r2SCAN meta-GGA predicts that O5 Sn2 Sr1 [Pbam, no. 55] has a shear modulus of 60 GPa and a Young's modulus of 153 GPa.
r²SCAN+rVV10 predicts that Be1 Te4 Zn3 [I$\bar{4}$2m, no. 121] has a shear modulus of 29 GPa and a Young's modulus of 73 GPa.
r2SCAN meta-GGA predicts that Sc6AsS5 [C2/m] has a shear modulus of 60 GPa and a Young's modulus of 150 GPa.
r2SCAN meta-GGA predicts that Nb1 S6 Ta3 [P6$_3$22, no. 182] has a shear modulus of 77 GPa and a Young's modulus of 187 GPa.